| compound | symmetry | case | functional | surface energy σ [J/m2] |
|---|---|---|---|---|
| monoclinic Zr₂NiSi(201̄) slab | #11 | no spin | DFT (r2SCAN) | 1.87 |
| Y2Ti3O9 | Pnma | (301) surface | DFT (r2SCAN) | 1.30 |
| Pb2Mn2CrO9 | P-1 | (01-2) surface | r2SCAN+U | 0.60 |
| rhombohedral CuFeO₃(011̄2) slab | #148 | - | r2SCAN+U | 1.34 |
| orthorhombic ZrTiC(101) slab | #74 | - | DFT (PBEsol) | 2.46 |
| rhombohedral MnFe₃Si₄(112̄0) slab | #146 | - | DFT (r2SCAN) | 1.98 |
| cubic Cu(NH₃)Cl(110) slab | #199 | - | DFT (r2SCAN) | 0.12 |
| monoclinic SrAl₂O₄(102̄) slab | #4 | - | DFT (r2SCAN) | 1.45 |